Calculations on B on Si's site near the interface of Si4O5N2 on Si(001) (1.5 Å into the amorphous Si4O5N2 from interface 2, at a site bonded to 1 N + 3 O) with hybrid DFT (HSE06) (remark: one site in one model) yield a net spin moment (charge state -1) of 0.00 μB, a length of the B atom's shortest bond, to O (charge state -1) of 1.451 Å and an intrinsic atomic orbital (IAO) charge of the B atom (charge state -1) of 0.59 e.
With hybrid DFT (HSE06), we obtain for an Al vacancy with added 3 H near the interface of amorphous Al2O3 on amorphous InGaZnO4 (1.8 Å into the amorphous Al2O3 from interface 1) (remark: one site in one model) a net spin moment (charge state 0) of 0.00 μB.
Calculations on a Ga DB (N_3 back-bonds) with added Br, SiO2 on polar GaN, near-interface (0.7 Å into the GaN from interface 1, the Ga face, (0001), of GaN against SiO2) with hybrid DFT (HSE06) (remark: one site in one model; the passivant doesn't stay bonded at the defect; the defect moves or rebonds away from this site) yield a net spin moment (charge state -1) of 1 μB, a length of the Br atom's shortest bond, to Ga (charge state -1) of 2.397 Å, an intrinsic atomic orbital (IAO) charge of the Br atom (charge state -1) of -0.04 e and a largest Hirshfeld spin of one atom, on Ga (charge state -1) of 0.51 μB.
With hybrid DFT (HSE06), we obtain for interstitial O near the interface of amorphous La2O3 on amorphous SiO2 (3.2 Å into the amorphous La2O3 from interface 1, bonded to 4 La + 1 O at charge +2, bonded to 4 La at charge -2) (remark: one site in one model; its depth differs with its charge) a net spin moment (charge state -1) of 1 μB, a length of the O atom's shortest bond, to La (charge state -1) of 2.461 Å, an intrinsic atomic orbital (IAO) charge of the O atom (charge state -1) of -0.54 e and a largest Hirshfeld spin of one atom, on O (charge state -1) of 0.62 μB.
Calculations on a missing arsenic atom near the interface of In0.5Ga0.5As coherently grown on InP(001) (9.6 Å into the In0.5Ga0.5As from interface 2, at a site bonded to 2 Ga + 2 In) with hybrid DFT (HSE06) (remark: one site in one model) yield a net spin moment (charge state 0) of 1 μB, a shortest distance across the vacancy, In-In (charge state 0) of 3.01 Å and a largest Hirshfeld spin of one atom, on Ga (charge state 0) of 0.34 μB.
With hybrid DFT (HSE06), we obtain for an interface-adjacent H interstitial in the Al2O3/Al0.25Ga0.75N(0001) heterostructure (0.9 Å into the Al0.25Ga0.75N from interface 2, the N face, (000-1), of Al0.25Ga0.75N against Al2O3, bonded to 1 N at charge +1, bonded to 2 Al at charge -1) (remark: one site in one model; the H stays a proton, with its electrons on the stack's own atoms) a net spin moment (charge state 0) of 1 μB, a length of the H atom's shortest bond, to N (charge state 0) of 1.038 Å, an intrinsic atomic orbital (IAO) charge of the H atom (charge state 0) of 0.21 e and a largest Hirshfeld spin of one atom, on Ga (charge state 0) of 0.32 μB.
With hybrid DFT (HSE06), we obtain for Hf_Si in the vicinity of the HfO2/Si(001) interface (8.1 Å into the Si from interface 2, the lower (001) face of Si against HfO2, at a site bonded to 4 Si) (remark: one site in one model) a net spin moment (charge state 0) of 0.00 μB, a length of the Hf atom's shortest bond, to Si (charge state 0) of 2.529 Å and an intrinsic atomic orbital (IAO) charge of the Hf atom (charge state 0) of 0.64 e.
With hybrid DFT (HSE06), we obtain for an O vacancy in the interfacial region between Al2O3 and the As-terminated In0.5Ga0.5As(001) substrate (1.3 Å into the amorphous Al2O3 from interface 2, the lower As-terminated (001) face of In0.5Ga0.5As against Al2O3, at a site bonded to 3 Al) (remark: one site in one model) a net spin moment (charge state +2) of 0.00 μB and a shortest distance across the vacancy, Al-Al (charge state +2) of 3.07 Å.
With HSE06+D3(BJ), we obtain for a Se vacancy–F complex near the amorphous Al2O3/monolayer WSe2 interface (1.6 Å into the monolayer WSe2 from interface 1) (remark: one site in one model) a net spin moment (charge state 0) of 1 μB, a length of the F atom's shortest bond, to W (charge state 0) of 2.147 Å, an intrinsic atomic orbital (IAO) charge of the F atom (charge state 0) of -0.51 e and a largest Hirshfeld spin of one atom, on W (charge state 0) of 0.77 μB.
With hybrid DFT (HSE06), we obtain for substitutional tungsten (W_Ga) with additional hydrogen near the a-HfO2/a-InGaZnO4 heterointerface (1.4 Å into the amorphous InGaZnO4 from interface 1) (remark: one site in one model) a net spin moment (charge state 0) of 2 μB and a largest Hirshfeld spin of one atom, on W (charge state 0) of 1.54 μB.
Calculations on a vacancy on the Si site near the SiO2-on-4H-SiC(1-100) interface (3.8 Å into the 4H-SiC from interface 2, at a site bonded to 4 C) with hybrid DFT (HSE06) (remark: one site in one model) yield a net spin moment (charge state -1) of 3 μB, a shortest distance across the vacancy, C-C (charge state -1) of 3.34 Å and a largest Hirshfeld spin of one atom, on C (charge state -1) of 0.51 μB.
With hybrid DFT (HSE06), we obtain for near-interfacial V_O in an amorphous Y2O3/SiO2 bilayer, both layers amorphous (3.0 Å into the amorphous SiO2 from interface 1, at a site bonded to 2 Si) (remark: one site in one model) a net spin moment (charge state +2) of 0.00 μB and a shortest distance across the vacancy, Si-Si (charge state +2) of 4.90 Å.
Calculations on interstitial H near the interface of Hf0.5Zr0.5O2/SiO2 on Si(001) (0.7 Å into the amorphous SiO2 from interface 2, the first interface of SiO2 with Hf0.5Zr0.5O2, bonded to 1 O at charge +1, bonded to 1 Hf + 1 Zr at charge -1) with hybrid DFT (HSE06) (remark: one site in one model; its depth differs with its charge) yield a net spin moment (charge state -1) of 0.00 μB, a length of the H atom's shortest bond, to Hf (charge state -1) of 1.897 Å and an intrinsic atomic orbital (IAO) charge of the H atom (charge state -1) of -0.21 e.
With hybrid DFT (HSE06), we obtain for interstitial H near the interface of orthorhombic HfO2(100) on amorphous Al2O3 (1.5 Å into the orthorhombic HfO2 from interface 1, bonded to 1 Hf + 1 O at charge +1, bonded to 2 Hf at charge -1) (remark: one site in one model) a net spin moment (charge state -1) of 0.00 μB, a length of the H atom's shortest bond, to Hf (charge state -1) of 1.955 Å and an intrinsic atomic orbital (IAO) charge of the H atom (charge state -1) of -0.25 e.
With hybrid DFT (HSE06), we obtain for an adatom of Pt on free-standing monolayer GaSe (remark: such sites, shapes and spins missed their lab check) a net spin moment (charge +1) of 1 μB, a distance from the Pt atom to its nearest neighbour, Se (charge +1) of 2.29 Å, a Bader charge of the Pt atom (charge +1) of -0.39 e, a net spin moment (charge 0) of 0.0 μB, a distance from the Pt atom to its nearest neighbour, Ga (charge 0) of 2.32 Å and a Bader charge of the Pt atom (charge 0) of -0.48 e.
With hybrid DFT (HSE06), we obtain for substitutional Se replacing the dangling-bond N of the Ga3 back-bonded site near a Si3N4–polar GaN interface (1.1 Å into the GaN from interface 2, the N face, (000-1), of GaN against Si3N4) (remark: one site in one model; the defect moves or rebonds away from this site; its depth differs with its charge) a net spin moment (charge state +2) of 0.00 μB, a length of the Se atom's shortest bond, to N (charge state +2) of 1.846 Å and an intrinsic atomic orbital (IAO) charge of the Se atom (charge state +2) of 0.32 e.